Task: estimate the hybrid DFT (HSE06) result for a substitutional oxygen impurity at the nitrogen site (next to 1 Hf, 1 Ti and 4 Zr) in HfZr3TiN5 (I4mm) (20% O).
Answer: mean density of states in a window of roughly ±0.4 eV centred on EF 0.302 states/eV per atom

Task: estimate the mBEEF result for Sr3Mg2Au4Ga2 (P-3m1).
Answer: mean density of states in a window of roughly ±0.4 eV centred on EF 0.488 states/eV per atom

Task: estimate the SG4 result for a substitutional bismuth impurity at the arsenic site (site 1 of 2) in Ca8As5Se (I-4) (1 in 10).
Answer: mean density of states in a window of roughly ±0.4 eV centred on EF 0.407 states/eV per atom

Task: estimate the DFT-PBEsol result for a neutral nickel-on-zirconium antisite (next to 5 As, 1 Ni and 4 Pd) in Zr3Pd3NiAs4 (Pm) (33-atom cell).
Answer: mean density of states in a window of roughly ±0.4 eV centred on EF 0.445 states/eV per atom

Task: estimate the MN15-L result for a substitutional manganese impurity at the aluminum site (next to 6 Al and 6 Ti) in HfGa2-type TiAl2 (12.5% Mn).
Answer: mean density of states in a window of roughly ±0.4 eV centred on EF 0.489 states/eV per atom, degree of spin polarisation around EF -10.75 %, total spin magnetic moment of the cell 2.885 μB and largest atomic spin magnetic moment 3.897 μB

Task: estimate the DFT (LDA) result for Sc2Zr2SeS5 (Pm).
Answer: mean density of states in a window of roughly ±0.4 eV centred on EF 0.299 states/eV per atom

Task: estimate the DFT (r2SCAN) result for Ca4PdPt3In2 (P1).
Answer: mean density of states in a window of roughly ±0.4 eV centred on EF 0.358 states/eV per atom, VRH shear modulus G 30.48 GPa, polycrystalline Young's modulus (Hill) 80.36 GPa, mixing energy relative to Ca2Pt2In and Ca2Pd2In in the C2/c structure -2.010 meV per atom, νH 0.318 and polycrystalline longitudinal sound velocity 3.800 km s⁻¹

Task: estimate the r²SCAN+rVV10 result for Mn substituting for Co in CoPt3 (Pm-3m) (1 in 8).
Answer: mean density of states in a window of roughly ±0.4 eV centred on EF 0.770 states/eV per atom, degree of spin polarisation around EF -14.82 %, total spin magnetic moment of the cell 24.7 μB and largest atomic spin magnetic moment 4.103 μB